Relaxed structures from a DFT study of interstitial H in amorphous In-Hf oxide (In:Hf = 5:1)

They can include metastable forms and reference structures, such as a clean host or a free molecule. Learned potentials proposed many of the starting structures, and made any amorphous part.

A periodic cell (HHf10In50O95, charge +1), relaxed in r2SCAN:
156
Lattice="12.5907 0 0 0 12.5907 0 0 0 12.5907" pbc="T T T"
O 7.241 3.808 0.044
In 8.26 7.78 0.159
In 2.289 9.744 0.207
O 9.344 5.981 0.312
In 6.879 1.562 0.508
In 11.189 10.222 0.501
In 10.458 0.842 0.688
O 6.26 7.117 0.658
O 2.125 7.734 0.818
O 2.096 2.119 0.878
O 4.917 2.287 0.954
O 6.518 12.199 0.998
Hf 0.991 0.399 1.08
O 1.133 5.234 1.066
In 3.093 5.979 1.229
In 8.063 10.912 1.214
Hf 0.169 7.319 1.3
In 5.737 4.209 1.467
In 4.886 11.09 1.696
O 12.563 11.338 1.757
O 12.006 1.603 1.943
In 12.291 3.841 1.972
O 9.878 3.675 2.094
O 3.085 10.119 2.146
O 11.486 8.75 2.175
O 9.23 0.798 2.412
O 3.634 4.247 2.369
O 8.413 7.559 2.352
O 6.412 9.739 2.437
O 11.646 5.906 2.535
O 9.612 10.611 2.538
In 3.323 2.095 2.618
O 7.01 2.445 2.586
In 9.559 5.777 2.667
In 6.237 7.512 2.804
O 4.411 0.165 2.944
O 4.069 6.999 2.929
O 6.319 5.355 3.084
O 1.76 0.542 3.224
O 1.037 7.59 3.288
Hf 8.885 2.509 3.452
In 9.7 8.778 3.498
In 12.447 10.218 3.538
In 2.877 8.61 3.626
O 0.708 3.209 3.728
In 12.394 1.193 4.003
In 6.015 1.095 4.066
In 9.486 12.038 4.125
In 3.909 5.17 4.15
O 7.362 12.123 4.244
O 8.89 4.521 4.312
O 4.444 2.734 4.39
In 3.082 11.814 4.415
In 12.189 6.854 4.619
O 10.014 6.983 4.64
O 1.645 10.145 4.569
In 6.643 10.2 4.553
O 11.667 11.886 4.574
O 10.218 1.67 4.712
O 4.439 10.136 4.709
In 6.867 4.454 4.899
O 6.32 8.028 4.865
O 8.626 9.653 5.053
O 7.43 2.38 5.202
O 11.346 9.247 5.193
O 2.217 5.08 5.299
O 11.692 4.877 5.359
O 4.757 0.284 5.671
Hf 0.704 3.786 5.673
O 5.163 5.302 5.726
O 3.03 7.903 5.729
O 12.586 1.829 6.046
In 9.767 5.035 6.228
H 7.161 7.601 6.249
O 9.565 11.93 6.235
In 4.913 8.626 6.284
In 4.118 2.197 6.394
O 0.494 7.383 6.444
In 9.563 8.307 6.441
O 2.435 11.878 6.511
In 1.761 9.508 6.601
In 10.577 1.297 6.776
In 11.323 10.798 6.753
O 7.661 4.671 6.912
O 6.343 10.509 6.863
O 2.175 2.69 6.951
In 2.433 6.332 7.006
O 7.715 7.522 7.077
In 7.712 2.552 7.372
O 10.483 6.626 7.418
Hf 4.615 11.744 7.421
In 1.293 0.733 7.5
O 10.035 3.271 7.458
O 0.708 4.952 7.592
Hf 8.031 11.534 7.593
O 5.566 2.95 7.68
In 5.559 5.11 7.718
O 3.663 9.835 7.65
O 4.972 7.323 7.934
O 0.246 9.898 7.897
O 9.544 9.889 7.91
O 11.846 12.578 7.875
O 6.367 0.214 8.045
O 8.818 0.844 7.991
O 3.808 0.963 8.174
Hf 12.331 6.747 8.245
O 3.47 5.021 8.412
In 1.793 3.646 8.832
O 1.721 7.521 8.762
In 6.908 7.654 9.003
O 0.207 2.305 9.189
In 3.604 8.539 9.334
In 10.887 3.443 9.388
Hf 5.337 1.52 9.484
O 7.385 2.486 9.482
O 1.432 12.469 9.544
O 11.428 8.032 9.628
O 4.671 11.593 9.582
O 6.212 5.742 9.667
O 8.185 11.245 9.689
O 11.893 5.272 9.794
O 5.749 9.069 10.006
Hf 12.07 0.273 10.062
O 10.481 1.487 10.081
In 0.349 9.436 10.059
In 9.693 9.622 10.082
In 8.537 0.842 10.252
O 8.559 7.685 10.264
O 11.418 10.949 10.283
O 5.033 3.377 10.439
O 9.336 4.525 10.504
In 4.108 5.374 10.461
O 2.357 9.891 10.493
In 7.169 4.185 10.601
Hf 2.983 11.952 10.638
O 2.205 4.167 10.835
In 6.316 11.019 10.844
O 3.76 1.176 10.869
In 10.348 6.587 10.931
O 6.543 0.565 11.014
O 3.826 7.332 11.033
In 0.402 4.856 11.663
In 5.318 8.435 12.023
O 12.299 0.496 12.079
In 3.521 2.844 12.071
O 9.988 8.81 12.069
O 12.024 6.619 12.168
O 8.874 1.785 12.266
O 0.295 9.264 12.304
O 7.248 9.668 12.258
O 4.468 10.354 12.267
O 11.593 3.58 12.507
O 4.321 4.924 12.53
O 2.263 11.908 12.53
In 9.478 3.878 12.58
O 9.69 11.622 12.567

A periodic cell (HHf10In50O95, charge +1), relaxed in HSE06:
156
Lattice="12.5907 0 0 0 12.5907 0 0 0 12.5907" pbc="T T T"
O 7.231 3.809 0.035
O 9.727 11.617 0.02
In 8.269 7.797 0.168
In 2.303 9.739 0.211
O 9.341 6.005 0.27
In 6.886 1.553 0.522
In 11.221 10.216 0.49
In 10.457 0.848 0.697
O 6.273 7.158 0.661
O 2.128 7.728 0.831
O 2.133 2.097 0.873
O 4.932 2.293 0.941
O 6.538 12.199 1.035
Hf 0.991 0.404 1.066
O 1.129 5.226 1.067
In 8.081 10.914 1.203
In 3.08 5.963 1.25
Hf 0.171 7.309 1.316
In 5.736 4.208 1.459
In 4.911 11.062 1.7
O 12.568 11.349 1.75
O 12.014 1.615 1.929
In 12.272 3.858 1.974
O 9.838 3.707 2.096
O 11.514 8.776 2.186
O 3.108 10.095 2.151
O 9.251 0.823 2.431
O 3.65 4.234 2.378
O 8.431 7.556 2.354
O 11.63 5.907 2.522
O 6.42 9.73 2.454
In 3.357 2.067 2.6
O 7.004 2.421 2.588
O 9.581 10.618 2.571
In 9.559 5.789 2.692
In 6.237 7.507 2.807
O 4.427 0.141 2.943
O 4.063 6.973 2.948
O 6.353 5.349 3.062
O 1.772 0.552 3.218
O 1.047 7.524 3.295
Hf 8.873 2.525 3.461
In 9.706 8.791 3.502
In 12.429 10.266 3.545
In 2.856 8.585 3.615
O 0.651 3.231 3.74
In 12.399 1.215 3.987
In 6.017 1.084 4.077
In 9.486 12.063 4.129
In 3.892 5.138 4.162
O 8.902 4.54 4.339
O 7.368 12.126 4.291
O 4.405 2.699 4.396
In 3.089 11.799 4.395
O 1.642 10.135 4.54
O 11.657 11.932 4.541
In 12.189 6.852 4.629
O 10.045 7.012 4.625
In 6.65 10.194 4.559
O 10.2 1.693 4.728
O 4.446 10.142 4.734
In 6.881 4.481 4.899
O 6.305 8.026 4.862
O 8.614 9.616 5.063
O 7.407 2.406 5.192
O 11.345 9.295 5.199
O 2.227 5.053 5.333
O 11.692 4.89 5.379
O 4.757 0.281 5.673
Hf 0.69 3.782 5.692
O 5.168 5.283 5.711
O 3.006 7.913 5.735
O 12.588 1.824 6.038
O 9.586 11.919 6.234
In 9.775 5.018 6.256
H 7.161 7.608 6.27
In 4.898 8.61 6.269
In 4.101 2.174 6.399
In 9.559 8.304 6.439
O 0.474 7.37 6.45
O 2.428 11.867 6.481
In 1.783 9.549 6.583
In 10.574 1.304 6.77
In 11.318 10.791 6.778
O 7.656 4.663 6.915
O 6.364 10.513 6.862
O 2.164 2.66 6.987
In 2.407 6.339 7.01
O 7.718 7.527 7.087
In 7.687 2.559 7.361
O 10.474 6.631 7.41
Hf 4.641 11.731 7.411
In 1.286 0.705 7.474
O 10.051 3.273 7.47
O 0.699 4.944 7.608
O 3.676 9.829 7.646
Hf 8.041 11.537 7.584
O 5.546 2.944 7.67
In 5.528 5.099 7.709
O 11.847 0.002 7.864
O 8.796 0.866 7.947
O 4.982 7.322 7.921
O 0.276 9.92 7.881
O 9.559 9.886 7.905
O 6.37 0.196 8.059
O 3.823 0.932 8.169
Hf 12.321 6.746 8.249
O 3.456 5.025 8.416
In 1.772 3.643 8.843
O 1.722 7.509 8.753
In 6.913 7.627 9.007
O 0.174 2.335 9.237
In 3.604 8.528 9.319
In 10.866 3.446 9.404
Hf 5.334 1.503 9.484
O 7.363 2.477 9.472
O 1.428 12.495 9.525
O 6.211 5.716 9.646
O 11.445 8.046 9.626
O 4.677 11.582 9.591
O 8.206 11.255 9.68
O 11.861 5.282 9.807
O 5.771 9.054 10.001
In 0.357 9.457 10.047
Hf 12.066 0.299 10.057
O 10.451 1.475 10.062
In 9.709 9.622 10.071
In 8.519 0.853 10.239
O 8.578 7.696 10.245
O 11.426 10.959 10.262
O 5.022 3.373 10.441
O 9.317 4.498 10.511
In 4.099 5.362 10.461
O 2.366 9.891 10.466
In 7.16 4.17 10.595
Hf 2.974 11.95 10.619
O 2.189 4.167 10.838
In 6.335 11.003 10.811
O 3.76 1.17 10.864
In 10.354 6.604 10.945
O 6.55 0.545 11.018
O 3.856 7.324 11.001
In 0.39 4.862 11.667
In 5.324 8.432 12.005
O 12.294 0.517 12.071
In 3.531 2.837 12.063
O 9.986 8.83 12.065
O 12.041 6.632 12.168
O 8.872 1.784 12.278
O 0.32 9.287 12.282
O 7.255 9.688 12.255
O 4.465 10.32 12.29
O 11.575 3.614 12.525
O 4.304 4.928 12.537
O 2.247 11.893 12.505
In 9.46 3.894 12.585

A periodic cell (HHf10In50O95, charge +1), relaxed in r2SCAN:
156
Lattice="12.5907 0 0 0 12.5907 0 0 0 12.5907" pbc="T T T"
O 0.278 9.239 0.003
O 9.656 11.636 0.001
O 7.25 3.829 0.065
In 8.323 7.795 0.086
O 9.424 5.979 0.267
In 2.326 9.754 0.298
In 6.908 1.554 0.536
O 6.329 7.07 0.509
In 11.089 10.238 0.637
In 10.418 0.858 0.691
O 2.128 7.702 0.785
O 6.476 12.154 0.787
O 2.08 2.112 0.883
O 4.922 2.253 0.935
Hf 0.956 0.406 1.066
O 1.038 5.269 1.131
In 8.007 10.896 1.229
In 3.052 5.928 1.266
Hf 0.159 7.355 1.3
In 5.755 4.168 1.524
In 4.877 11.151 1.676
O 12.528 11.364 1.8
O 11.982 1.593 1.933
In 12.207 3.847 2.002
O 9.88 3.678 2.081
O 11.386 8.706 2.186
O 3.109 10.158 2.204
O 8.429 7.546 2.301
O 9.134 0.86 2.365
O 3.653 4.21 2.388
O 6.35 9.726 2.363
In 3.317 2.076 2.61
O 6.963 2.458 2.565
In 9.512 5.735 2.584
In 6.16 7.544 2.575
O 9.542 10.546 2.554
O 11.584 6.021 2.66
O 4.413 0.191 2.942
O 4.061 6.966 2.868
O 6.305 5.426 3.125
O 1.739 0.546 3.244
O 1.061 7.768 3.255
In 12.498 10.099 3.485
Hf 8.777 2.572 3.559
In 9.628 8.708 3.6
O 0.627 3.223 3.735
In 3.015 8.614 3.664
O 7.264 12.03 3.936
In 12.361 1.136 4
In 9.394 12.093 4.026
In 6.026 1.114 4.109
In 4.163 5.025 4.182
O 8.841 4.513 4.294
O 4.412 2.72 4.413
In 3.102 11.803 4.4
In 6.594 10.166 4.519
O 10.273 1.626 4.62
O 1.671 10.158 4.551
O 11.606 11.728 4.568
In 12.345 6.982 4.673
O 6.321 7.935 4.652
O 4.457 10.102 4.746
O 9.205 6.902 4.95
O 11.335 8.94 5.001
In 7.2 5.928 5.06
O 8.581 9.674 5.124
O 7.596 2.097 5.22
O 2.347 5.025 5.274
O 11.791 5.069 5.37
Hf 0.763 3.819 5.643
O 4.751 0.248 5.665
O 3.177 7.917 5.702
O 5.206 5.644 5.808
O 12.553 1.837 6.023
O 9.44 11.963 6.144
In 9.842 5.042 6.193
In 4.087 2.148 6.394
In 5.143 8.422 6.408
O 0.711 7.452 6.534
In 1.915 9.518 6.529
In 11.121 10.697 6.488
O 2.43 11.855 6.521
In 9.072 8.205 6.634
In 10.543 1.251 6.729
O 6.326 10.518 6.827
O 2.145 2.667 6.906
O 7.697 4.807 6.888
In 2.639 6.295 6.978
O 7.133 7.661 7.207
In 7.72 2.644 7.25
O 10.056 3.264 7.396
O 10.462 6.693 7.406
Hf 4.595 11.698 7.427
In 1.225 0.734 7.454
O 5.575 2.927 7.615
O 0.786 4.99 7.576
O 0.174 9.925 7.631
Hf 7.979 11.561 7.6
In 5.57 5.046 7.722
O 3.671 9.807 7.7
O 11.79 12.452 7.804
O 9.51 9.881 7.869
O 8.785 0.863 7.956
O 4.481 7.193 8.028
O 6.332 0.167 8.076
O 3.799 0.946 8.159
Hf 12.341 6.718 8.22
H 0.295 10.695 8.21
O 3.466 4.854 8.439
In 1.771 3.602 8.83
O 0.209 2.228 9.111
O 1.433 7.598 9.126
In 6.857 7.619 9.205
O 7.38 2.532 9.386
In 10.887 3.37 9.356
In 3.47 8.541 9.406
Hf 5.317 1.524 9.458
O 1.402 12.379 9.466
O 11.301 7.986 9.598
O 4.625 11.561 9.61
O 6.163 5.701 9.667
O 8.193 11.236 9.685
O 11.889 5.203 9.756
Hf 12.056 0.146 10.043
O 10.493 1.407 10.032
O 5.673 9.085 10.01
In 9.743 9.622 10.058
In 8.51 0.882 10.182
O 11.577 10.782 10.257
O 5.04 3.355 10.447
O 8.559 7.639 10.354
O 9.332 4.472 10.478
In 4.074 5.355 10.47
In 0.318 8.966 10.499
In 7.143 4.148 10.615
O 2.257 9.871 10.616
Hf 2.936 11.928 10.635
O 3.692 1.172 10.826
O 6.531 0.609 10.947
O 2.177 4.138 10.85
In 10.349 6.483 10.873
In 6.31 11.057 10.878
O 3.807 7.306 11.068
In 0.412 4.873 11.672
O 12.279 0.465 12.048
O 12.127 6.724 12.034
In 5.296 8.444 12.018
O 10.034 8.863 12.045
In 3.525 2.818 12.072
O 8.862 1.791 12.205
O 7.247 9.655 12.228
O 4.441 10.341 12.289
O 11.592 3.612 12.506
O 4.296 4.891 12.549
In 9.473 3.857 12.566
O 2.257 11.912 12.554

A periodic cell (HHf10In50O95, charge +1), relaxed in HSE06:
156
Lattice="12.5907 0 0 0 12.5907 0 0 0 12.5907" pbc="T T T"
O 9.691 11.636 0.04
O 7.243 3.826 0.054
In 8.323 7.808 0.087
O 9.394 5.982 0.255
In 2.333 9.745 0.296
O 6.334 7.123 0.514
In 6.918 1.551 0.552
In 11.114 10.228 0.629
In 10.418 0.862 0.707
O 2.135 7.69 0.779
O 2.119 2.085 0.883
O 4.938 2.26 0.929
O 6.503 12.173 0.87
Hf 0.955 0.409 1.059
O 1.041 5.26 1.14
In 8.025 10.89 1.206
In 3.046 5.916 1.284
Hf 0.164 7.351 1.306
In 5.758 4.164 1.521
In 4.897 11.132 1.682
O 12.538 11.36 1.788
O 11.987 1.591 1.932
In 12.185 3.868 2.012
O 9.865 3.689 2.075
O 11.409 8.73 2.187
O 3.131 10.133 2.193
O 8.448 7.547 2.306
O 9.15 0.873 2.387
O 3.669 4.199 2.395
O 6.363 9.721 2.378
In 3.348 2.053 2.601
O 6.963 2.453 2.571
In 9.509 5.739 2.568
In 6.16 7.546 2.583
O 9.512 10.543 2.578
O 11.567 6.031 2.657
O 4.418 0.173 2.948
O 4.063 6.956 2.87
O 6.319 5.431 3.101
O 1.741 0.557 3.251
O 1.072 7.728 3.256
In 12.49 10.126 3.482
Hf 8.773 2.58 3.567
In 9.624 8.712 3.609
In 3.01 8.604 3.652
O 0.566 3.244 3.751
In 12.356 1.15 3.998
O 7.268 12.04 4.017
In 9.386 12.101 4.027
In 6.027 1.11 4.121
In 4.155 5.006 4.186
O 8.858 4.527 4.289
O 4.394 2.698 4.421
In 3.106 11.801 4.398
O 1.67 10.154 4.531
In 6.597 10.162 4.523
O 10.268 1.631 4.634
O 11.601 11.74 4.559
In 12.355 7 4.681
O 6.314 7.924 4.66
O 4.46 10.104 4.75
In 7.202 5.909 5.043
O 9.181 6.904 4.976
O 11.339 8.945 4.978
O 8.573 9.655 5.136
O 7.583 2.123 5.217
O 2.356 5.003 5.295
O 11.8 5.103 5.391
O 4.749 0.252 5.671
Hf 0.75 3.822 5.658
O 3.167 7.92 5.684
O 5.224 5.605 5.789
O 12.555 1.838 6.018
O 9.456 11.956 6.144
In 9.843 5.06 6.194
In 4.079 2.137 6.404
In 5.131 8.414 6.399
O 0.714 7.452 6.544
In 1.928 9.527 6.506
In 11.11 10.691 6.466
O 2.428 11.862 6.506
In 9.037 8.199 6.644
In 10.54 1.259 6.729
O 6.332 10.523 6.826
O 2.139 2.651 6.93
O 7.699 4.809 6.88
In 2.625 6.298 6.971
In 7.712 2.66 7.241
O 7.109 7.677 7.237
In 1.216 0.723 7.439
O 10.069 3.278 7.392
O 10.455 6.706 7.414
Hf 4.607 11.693 7.422
O 5.569 2.927 7.609
O 0.788 4.996 7.59
O 0.178 9.958 7.575
Hf 7.986 11.563 7.589
In 5.546 5.039 7.712
O 3.667 9.802 7.69
O 11.794 12.47 7.799
O 8.77 0.881 7.926
O 9.516 9.87 7.861
O 4.434 7.18 7.989
O 6.336 0.148 8.093
O 3.821 0.933 8.164
Hf 12.332 6.723 8.23
H 0.286 10.721 8.159
O 3.455 4.851 8.452
In 1.759 3.606 8.837
O 0.19 2.252 9.131
O 1.415 7.625 9.13
In 6.877 7.594 9.225
O 7.37 2.526 9.384
In 10.875 3.379 9.351
In 3.464 8.528 9.387
Hf 5.326 1.511 9.463
O 1.403 12.403 9.46
O 6.162 5.683 9.645
O 11.309 7.991 9.622
O 4.625 11.543 9.612
O 8.217 11.238 9.67
O 11.874 5.209 9.766
Hf 12.057 0.173 10.037
O 10.475 1.412 10.017
O 5.69 9.063 9.999
In 9.766 9.62 10.046
In 8.503 0.889 10.17
O 11.588 10.793 10.241
O 8.572 7.636 10.361
O 5.04 3.35 10.454
O 9.324 4.461 10.485
In 4.068 5.338 10.474
In 0.33 9.004 10.477
In 7.136 4.138 10.61
O 2.277 9.87 10.604
Hf 2.933 11.927 10.627
O 3.712 1.161 10.834
In 6.328 11.035 10.821
O 2.163 4.131 10.857
In 10.35 6.48 10.887
O 6.548 0.577 10.952
O 3.838 7.297 11.031
In 0.405 4.865 11.686
O 12.276 0.486 12.043
In 5.29 8.453 12.003
O 10.014 8.891 12.046
In 3.537 2.809 12.07
O 12.1 6.691 12.07
O 8.864 1.788 12.218
O 7.244 9.68 12.215
O 4.444 10.33 12.305
O 11.582 3.629 12.53
O 2.234 11.893 12.536
In 9.464 3.858 12.565
O 4.28 4.89 12.555
O 0.29 9.226 12.569

A periodic cell (HHf10In50O95, charge -1), relaxed in r2SCAN:
156
Lattice="12.5907 0 0 0 12.5907 0 0 0 12.5907" pbc="T T T"
O 11.672 3.492 0.004
O 7.268 3.797 0.006
O 9.687 11.485 0.013
In 9.551 3.766 0.075
In 8.248 7.602 0.18
In 2.247 9.686 0.191
In 11.151 10.071 0.428
In 6.899 1.553 0.492
O 9.384 5.825 0.545
O 6.194 7.076 0.599
O 6.517 12.117 0.741
In 10.439 0.708 0.764
O 2.084 7.663 0.764
O 2.1 2.051 0.881
O 4.938 2.272 0.957
Hf 0.978 0.332 1.096
O 1.066 5.228 1.187
In 8.009 10.805 1.242
In 3.067 5.933 1.285
Hf 0.138 7.297 1.298
In 5.8 4.188 1.503
In 4.853 11.155 1.626
O 12.581 11.214 1.719
O 12.015 1.47 1.992
O 11.334 8.66 2.029
In 12.255 3.774 2.056
O 3.127 10.064 2.084
O 10.004 3.593 2.189
O 9.194 0.799 2.45
O 3.656 4.202 2.395
O 8.369 7.545 2.368
O 6.329 9.75 2.365
O 7.024 2.445 2.543
In 3.324 2.078 2.614
In 6.093 7.568 2.633
O 9.524 10.527 2.596
In 9.54 5.699 2.655
O 11.621 6.018 2.73
O 4.44 0.188 2.928
O 3.998 6.97 2.931
O 6.268 5.433 3.138
O 1.002 7.89 3.245
O 1.77 0.51 3.252
In 12.499 10.034 3.456
Hf 8.828 2.538 3.591
In 9.611 8.698 3.608
In 2.973 8.665 3.681
O 0.705 3.174 3.758
O 7.277 12.065 3.985
In 6.05 1.149 4.106
In 12.398 1.097 4.054
In 9.416 12.021 4.092
In 4.14 5.022 4.191
O 8.809 4.52 4.301
O 4.416 2.717 4.422
In 3.14 11.838 4.437
In 6.593 10.205 4.53
In 12.314 6.949 4.641
O 1.679 10.233 4.563
O 11.654 11.69 4.601
O 10.34 1.678 4.66
O 6.308 7.976 4.681
O 4.468 10.132 4.708
O 11.328 8.89 4.903
O 9.184 6.926 5.002
In 7.206 5.948 5.074
O 8.576 9.721 5.125
O 7.614 2.123 5.249
O 2.346 5.04 5.322
O 11.754 4.997 5.335
O 4.774 0.284 5.672
Hf 0.763 3.818 5.681
O 3.107 8.008 5.723
O 5.228 5.646 5.776
O 0.022 1.826 6.056
In 9.838 5.075 6.213
O 9.522 12.059 6.185
In 4.102 2.166 6.419
In 5.126 8.439 6.416
O 0.619 7.334 6.476
In 1.918 9.64 6.594
In 11.305 10.784 6.637
O 2.49 11.893 6.562
In 9.049 8.288 6.674
In 10.578 1.331 6.755
O 6.403 10.63 6.828
O 2.169 2.67 6.948
O 7.721 4.841 6.911
In 2.55 6.386 7.012
O 7.11 7.667 7.229
In 7.703 2.713 7.285
O 10.124 3.331 7.431
In 1.283 0.728 7.526
O 10.417 6.714 7.451
Hf 4.681 11.756 7.467
O 5.569 2.993 7.621
O 0.687 4.92 7.577
Hf 8.038 11.674 7.593
In 5.497 5.109 7.711
O 3.797 9.844 7.667
O 0.252 9.893 7.752
O 9.634 10.02 7.784
O 11.83 12.562 7.867
O 8.812 0.994 7.982
O 4.429 7.178 7.952
O 6.388 0.294 8.064
O 3.84 0.987 8.219
Hf 12.316 6.719 8.218
O 3.402 4.914 8.446
In 1.788 3.645 8.854
O 1.541 7.587 8.931
O 0.264 2.256 9.196
In 7.027 7.601 9.292
H 8.529 8.623 9.341
In 10.992 3.417 9.36
In 3.577 8.535 9.364
Hf 5.354 1.641 9.505
O 7.387 2.741 9.462
O 6.053 5.727 9.606
O 11.351 8.007 9.599
O 4.731 11.562 9.601
O 1.473 12.45 9.563
O 8.232 11.379 9.677
O 11.975 5.264 9.801
O 5.716 9.045 9.997
In 0.391 9.303 9.968
In 9.759 9.776 10.005
Hf 12.111 0.24 10.071
O 10.534 1.464 10.063
In 8.53 1.048 10.183
O 11.513 10.899 10.279
O 4.91 3.389 10.424
In 4.065 5.372 10.491
O 2.346 9.887 10.496
O 9.564 4.373 10.6
In 7.397 4.504 10.623
Hf 3.044 11.918 10.664
O 8.185 6.634 10.813
O 3.821 1.121 10.931
O 2.168 4.146 10.897
In 10.353 6.559 10.921
In 6.38 11.085 10.891
O 6.583 0.684 10.952
O 3.793 7.333 11.079
In 0.395 4.817 11.729
O 9.894 8.655 11.866
In 5.301 8.473 12.005
O 12.278 0.44 12.097
In 3.534 2.827 12.084
O 11.949 6.534 12.225
O 7.259 9.582 12.215
O 4.458 10.405 12.203
O 8.921 1.716 12.295
O 0.27 9.154 12.255
O 2.253 11.856 12.536
O 4.31 4.904 12.573

A periodic cell (HHf10In50O95, charge -1), relaxed in HSE06:
156
Lattice="12.5907 0 0 0 12.5907 0 0 0 12.5907" pbc="T T T"
O 11.67 3.514 0.022
In 9.55 3.764 0.076
O 9.721 11.474 0.056
In 8.254 7.604 0.173
In 2.253 9.676 0.185
In 11.183 10.062 0.401
In 6.904 1.55 0.501
O 9.368 5.82 0.541
O 6.207 7.129 0.596
In 10.435 0.704 0.784
O 2.076 7.651 0.757
O 6.538 12.138 0.821
O 2.131 2.024 0.882
O 4.949 2.284 0.951
Hf 0.976 0.326 1.095
O 1.057 5.224 1.201
In 8.019 10.799 1.228
In 3.054 5.922 1.304
Hf 0.135 7.287 1.316
In 5.798 4.184 1.497
In 4.871 11.139 1.628
O 0.005 11.207 1.72
O 12.019 1.458 1.994
O 11.353 8.681 2.004
In 12.237 3.78 2.065
O 3.155 10.033 2.066
O 9.998 3.594 2.184
O 3.657 4.194 2.408
O 8.385 7.54 2.365
O 6.339 9.745 2.377
O 9.215 0.798 2.481
O 7.026 2.433 2.547
In 3.35 2.06 2.604
In 9.533 5.696 2.639
In 6.091 7.565 2.634
O 9.48 10.518 2.628
O 11.602 6.028 2.734
O 4.444 0.172 2.931
O 3.994 6.962 2.934
O 6.271 5.436 3.113
O 1.006 7.87 3.247
O 1.776 0.523 3.262
In 12.489 10.041 3.455
Hf 8.828 2.541 3.599
In 9.591 8.696 3.62
In 2.966 8.66 3.672
O 0.651 3.189 3.773
In 6.051 1.145 4.114
In 12.394 1.103 4.055
In 9.409 12.017 4.103
O 7.279 12.074 4.063
In 4.127 5.007 4.199
O 8.816 4.532 4.287
O 4.399 2.697 4.429
In 3.145 11.84 4.434
O 1.684 10.236 4.54
In 6.592 10.202 4.532
In 12.308 6.954 4.639
O 11.654 11.69 4.605
O 10.343 1.696 4.676
O 6.29 7.962 4.682
O 4.47 10.133 4.712
O 11.323 8.87 4.854
O 9.153 6.924 5.025
In 7.205 5.926 5.061
O 8.558 9.702 5.138
O 7.602 2.142 5.246
O 2.352 5.024 5.35
O 11.754 5.016 5.351
O 4.768 0.29 5.676
Hf 0.75 3.819 5.699
O 3.085 8.017 5.718
O 5.248 5.595 5.763
O 0.034 1.821 6.052
In 9.835 5.084 6.218
O 9.541 12.066 6.188
In 4.093 2.158 6.428
In 5.11 8.429 6.399
O 0.599 7.312 6.476
In 1.94 9.674 6.574
O 2.486 11.901 6.551
In 9.021 8.284 6.682
In 11.309 10.814 6.651
In 10.578 1.353 6.757
O 6.416 10.648 6.829
O 7.734 4.831 6.9
O 2.167 2.658 6.98
In 2.522 6.398 7.016
O 7.091 7.682 7.246
In 7.679 2.723 7.278
O 10.159 3.346 7.435
In 1.282 0.723 7.523
O 10.404 6.719 7.457
Hf 4.7 11.756 7.463
O 5.555 2.999 7.618
O 0.679 4.912 7.595
Hf 8.046 11.686 7.582
In 5.46 5.109 7.713
O 3.809 9.839 7.654
O 0.269 9.915 7.714
O 9.645 10.016 7.764
O 11.834 -0.001 7.866
O 4.409 7.169 7.921
O 8.8 1.022 7.96
O 6.393 0.292 8.078
O 3.858 0.976 8.223
Hf 12.301 6.717 8.217
O 3.383 4.929 8.467
In 1.78 3.653 8.868
O 1.537 7.598 8.912
O 0.253 2.278 9.23
In 7.033 7.587 9.294
In 3.579 8.523 9.345
H 8.546 8.611 9.324
In 10.988 3.423 9.365
Hf 5.356 1.631 9.515
O 7.37 2.74 9.468
O 6.06 5.709 9.595
O 11.364 8.019 9.597
O 4.736 11.55 9.599
O 1.475 12.47 9.562
O 8.252 11.379 9.656
O 11.955 5.275 9.814
In 0.405 9.317 9.944
O 5.732 9.031 9.988
In 9.781 9.769 9.974
Hf 12.111 0.261 10.075
O 10.518 1.465 10.054
In 8.524 1.06 10.173
O 11.519 10.907 10.249
O 4.874 3.379 10.422
In 4.067 5.363 10.505
O 2.364 9.883 10.467
O 9.56 4.36 10.609
In 7.413 4.506 10.619
Hf 3.046 11.909 10.659
O 8.199 6.634 10.805
In 6.401 11.066 10.835
O 3.842 1.101 10.947
O 2.153 4.149 10.911
In 10.364 6.575 10.925
O 6.602 0.657 10.959
O 3.824 7.332 11.05
In 0.387 4.824 11.74
O 9.886 8.66 11.849
In 5.303 8.49 11.989
O 12.27 0.446 12.101
In 3.536 2.816 12.08
O 11.948 6.539 12.232
O 0.291 9.178 12.207
O 7.258 9.614 12.201
O 4.462 10.404 12.207
O 8.925 1.713 12.312
O 2.232 11.835 12.519
O 7.261 3.797 12.586
O 4.296 4.909 12.588
